DFT results

gamma-TiAl (space group P4/mmm), +2.4% biaxial strain in the (100) plane, other dimensions held
functional: PBEsol
lowest optical phonon at the zone centre (negative if imaginary): 248.5 cm⁻¹

rhombohedral NbMo (space group R-3m)
functional: MACE-MPA-0 (machine-learned potential)
lowest optical phonon at the zone centre (negative if imaginary): 144.0 cm⁻¹

tetragonal CsRbCl2 (space group P4/mmm), +1% biaxial strain in the (001) plane
functional: PBE
lowest optical phonon at the zone centre (negative if imaginary): 30.32 cm⁻¹
mean electronic relative permittivity: 2.647

Fe3Ni5 (space group Pm)
functional: MACE-MPA-0 (machine-learned potential)
lowest optical phonon at the zone centre (negative if imaginary): 90.55 cm⁻¹

matlockite (PbFCl) (space group P4/nmm), -1.5% biaxial strain in the (001) plane
functional: PBEsol
lowest optical phonon at the zone centre (negative if imaginary): 45.63 cm⁻¹

hexagonal NbP (space group P-6m2), +1.5% biaxial strain in the (0001) plane, other dimensions held
functional: PET-OMAD-S (machine-learned potential)
lowest optical phonon at the zone centre (negative if imaginary): 341.0 cm⁻¹

trigonal InGa3Se3S (space group P3m1)
functional: PET-OMAD-S+D3(BJ) (machine-learned potential)
lowest optical phonon at the zone centre (negative if imaginary): 25.88 cm⁻¹

cubic antiperovskite Li3OCl
functional: SevenNet-0 (machine-learned potential)
lowest optical phonon at the zone centre (negative if imaginary): 86.46 cm⁻¹

tetragonal rutile SnO2, -3% biaxial strain in the (001) plane
functional: PET-OMat-S (machine-learned potential)
lowest optical phonon at the zone centre (negative if imaginary): 58.18 cm⁻¹

wurtzite CdS (space group P63mc)
functional: PBEsol
lowest optical phonon at the zone centre (negative if imaginary): 43.95 cm⁻¹

MnFeCoNi9 (space group Amm2)
functional: PET-OMat-S (machine-learned potential)
lowest optical phonon at the zone centre (negative if imaginary): 105.7 cm⁻¹

HgZn3Se4 (space group Cm)
functional: MACE-MPA-0 (machine-learned potential)
lowest optical phonon at the zone centre (negative if imaginary): 27.04 cm⁻¹

orthorhombic YCrO3
functional: SevenNet-l3i5 (machine-learned potential)
remark: not the ground state
lowest optical phonon at the zone centre (negative if imaginary): 95.42 cm⁻¹

δ-WN (space group P-6m2), at 16 GPa
functional: PBE
lowest optical phonon at the zone centre (negative if imaginary): 491.6 cm⁻¹

rhombohedral CdHgSSe (space group R3m), -2% biaxial strain in the (0001) plane
functional: Stillinger-Weber (force field)
lowest optical phonon at the zone centre (negative if imaginary): 64.92 cm⁻¹

orthorhombic Sn3Hf3N8 (space group Imm2)
functional: MACE-MPA-0 (machine-learned potential)
lowest optical phonon at the zone centre (negative if imaginary): 41.91 cm⁻¹